## the reaction N2H4* → NH2NH* + H* on Ru(0001) precovered with 1.9 acac per nm², 1.59 nm² cell, acac: acetylacetonate
harmonic transition-state theory on optB88-vdW//rev-vdW-DF2 results
remark: the same calculation in rev-vdW-DF2 missed its lab check on clean surfaces' barriers; the barrier may be far too high, as the path may not begin at the reactant's lowest pose
log10 of the forward rate constant in s⁻¹ at 200 °C: -0.1
log10 of the forward rate constant in s⁻¹ at 300 °C: 2.4
log10 of the forward rate constant in s⁻¹ at 400 °C: 4.1
log10 of the reverse rate constant in s⁻¹ at 300 °C, per site at unit coverages: 1.8

## hydroxylated (0001) surface of α-Al$_{2}$O$_{3}$ with a bridging OH density of 15.3 nm⁻², F atom (bonded to Mo; accepting an H bond from O; one of 5 alike) of intact adsorbed MoF6, coverage 0.73 per nm²
PBEsol ΔSCF on r²SCAN+rVV10 geometries results
remark: not checked against measurements; a bond of the surface opens; less sure, as electrons probably drifted into a level that the hole pulls down
F 1s core-level shift with respect to Mo-bound F in gaseous MoF$_{6}$: -4.31 eV

## CH$_{2}$NH* dissociation to CH$_{2}$* + NH* on TaSi$_{2}$(10$\bar{1}$2)-Si
harmonic transition-state theory on r²SCAN+rVV10//rev-vdW-DF2 results
remark: the same calculation in rev-vdW-DF2 missed its lab check on barriers; the surface itself rearranges
log10 of the forward rate constant in s⁻¹ at 200 °C: 3.0
log10 of the forward rate constant in s⁻¹ at 300 °C: 4.9
log10 of the forward rate constant in s⁻¹ at 400 °C: 6.2
log10 of the reverse rate constant in s⁻¹ at 300 °C, per site at unit coverages: -5.1
log10 of the reaction probability per incident gas molecule at 300 °C: 0.0

## bare Mo(110) surface, inhibitor layer of 1-octanethiol (bound by OctSH → C8H17S* + ½ H2), 1.54 nm² cell
r²SCAN+rVV10 results
remark: this method missed its lab check on layers' densities and losses
areal density at saturation (limit: no sites left, or further molecules bound more than 2.0 eV less strongly than the first): 5.9 molecules per nm²

## polar orthorhombic (Pca21) HfO2 with Si on 6.25% of the cation sites, (111) film at -1% biaxial strain, one quasi-random Hf30Si2O64 cell
r²SCAN+rVV10 results
average Bader charge of Si: 3.31 e
average Bader charge of Hf: 2.73 e
average Bader charge of O: -1.38 e

## bare C54-TiSi2(001), reaction HfCl4 → HfCl4* (between the inhibitors) at a full inhibitor layer of bis(dimethylamino)dimethylsilane (bound by SiMe2(NMe2)2 → SiC4H12N* + C2H6N*; 1.3 per nm²), 1.57 nm² cell, gas at 10 Pa
transition-state theory on rev-vdW-DF2//r²SCAN+rVV10 results
remark: not checked against measurements; from a constrained structure, not a true saddle; the slab has a lower form; the top may be a constrained point on the way into the layer; with estimated vibrations
log10 of the rate constant from the adsorbed state in s⁻¹ at 250 °C: 11.6

## amorphous HfO$_{2}$ surface with OH at an areal density of 6.7 nm⁻², C atom (bonded to H, C and N; 0.5 Å below the adsorbate-free surface's top heavy atom) of intact adsorbed imidazole, coverage 0.84 per nm²
r²SCAN+rVV10 results
remark: one small patch, and a learned potential made the glass
d_C-H: 1.08 Å
bond distance R(C–C): 1.37 Å
d_C-N: 1.38 Å

## C (space group Fd-3m), Te on C's site, charge +2
DFT (r2SCAN) results
direction-independent on-site spring constant k of tellurium: 60.1 eV/Å²

## gaseous tantalum pentafluoride (TaF5), F atom (bonded to Ta; F-Ta 1.84 Å; one of 3 alike), isolated molecule
r²SCAN on r²SCAN+rVV10 geometries results
ground-state QTAIM charge of F: -0.61 e
Bader charge of F with the core hole (hole charge included): 0.09 e

## amorphous 1:1:4 indium-gallium-zinc oxide, Zn atom (bonded to 4 O; 3.77 Å from the defect) at an O vacancy holding two H (charge 0; as two H on metals; the missing O was bonded to 2 Ga and 1 Zn; nearest metals Zn at 1.9 Å, Ga at 1.9 Å, Ga at 2.1 Å, Ga at 3.0 Å and Ga at 3.1 Å)
HSE06 on r²SCAN geometries results
remark: such values missed their lab check; a learned potential made the glass; includes a lasting rearrangement of the glass
⁶⁷Zn NMR quadrupolar coupling parameter C_Q: 26.7 MHz

## (001) face of silicon (2×1 structure, rest of the surface covered with H), band of the wag of BH2 bonded to Ge and Si (mixed with the bend of SiH bonded to B and two Si; the higher in wavenumber of 2 such; one mode per cell) at the reacting site after the step BH3(g) → BH2* + H* (at the two atoms of one dimer (bare Si and bare Ge)), 2.4 nm² cell
DFT-PBEsol results
remark: not checked against measurements; the product may have lower forms
per-cell infrared absorption intensity for light polarized normal to the surface: 3.2 km/mol

## gaseous Sb(OH), name: hydroxoantimony
r²SCAN-D4//ωB97X-D3(BJ) results
remark: not checked against measurements
ionisation energy (vertical): 8.15 eV
adiabatic ionisation potential (AIP): 8.07 eV
vertical EA: 0.92 eV
adiabatic electron affinity: 1.03 eV
anion vertical electron detachment energy (VEDE): 1.07 eV

## gaseous GeMe2F2⁻, doublet, anion of: difluorodimethylgermane
ωB97X-D3(BJ) results
remark: the ion is at best metastable
distance from central Ge to ligand C: 1.981 Å
distance from central Ge to ligand F: 1.917 Å
bond angle ∠(C–Ge–C): 108 degrees
C–Ge–F valence angle: 94 degrees
bond angle ∠(F–Ge–F): 165 degrees

## the gas-phase reaction SbH2(OiPr) → SbH3 + Me2CO
transition-state theory on CCSD(T)//PBE0-D3(BJ) results
remark: not checked against measurements
log10 k∞ (s⁻¹) at 200 °C: -11.7
log10 k∞ (s⁻¹) at 300 °C: -7.3
log10 k∞ (s⁻¹) at 400 °C: -4.2

## α-quartz silica, B substituting for Si, charge +1, spin 1, about C2 symmetry, nucleus: Si with 4 O at 1.60 to 1.63 Å, 3.87 Å from the atom with the most spin, mean of 2 alike
r²SCAN on HSE06 geometries results
remark: a lower, rearranged state exists; HSE06, which gave the structure, may spread the hole too far; the isotropic part lacks core polarization
isotropic part of the ²⁹Si hyperfine tensor: 1.86 MHz
²⁹Si dipolar hyperfine coupling T (A∥ = a$_{iso}$ + 2T): -0.14 MHz

## oxygen vacancy near the a-SiO$_{2}$/a-InGaZnO$_{4}$ interface, 1.6 Å into the amorphous SiO2 from interface 1, total charge +2, reaction: H in the O vacancy + H on a nearby anion → the vacancy + H2
DFT (r2SCAN) results
remark: one path at one site in one model; an end point may not be fully relaxed; may include a change elsewhere in the stack; more than one step, with one saddle converged; the path dips below its start; only H's modes are counted; not checked against measurements
ΔZPE of the forward barrier for H: -0.122 eV
ZPE(TS) − ZPE(initial state), D isotope: -0.086 eV
change in reverse barrier height due to zero-point energy, H case: 0.028 eV
ZPVE correction to the reverse reaction barrier with D: 0.020 eV
zero-point energy correction to the reaction energy, with hydrogen: -0.150 eV
ΔE$_{ZPE}$ (reaction, D): -0.106 eV